Simulation summary

Ti5Si3 (space group P6_3/mcm), indium diffusing by the vacancy mechanism, substitutional on the Ti site, paired with a Ti vacancy, chemical potentials limited by the elemental phases or spontaneous vacancy formation, competing compounds neglected by RPBE on r²SCAN geometries (remark: the same calculation in r2SCAN missed its lab check; an upper bound; diffusion in real samples may be far faster) -> diffusion activation energy at the equilibrium vacancy concentration under Ti-rich conditions 4.89 eV, diffusion activation energy at the equilibrium vacancy concentration under Si-rich conditions 3.69 eV